B1 Hf5 N4 (I4/m), Se atom occupying a N lattice site (Se_N), substitution level 1/12 | PBEsol | substitution energy E_sub: 4.09 eV
C2 Hf1 N2 Zr3 (Pmm2), Mo atom occupying a Zr lattice site (Mo_Zr) (site 3 of 3), substitution level 1/12 | PBEsol | substitution energy E_sub: 2.41 eV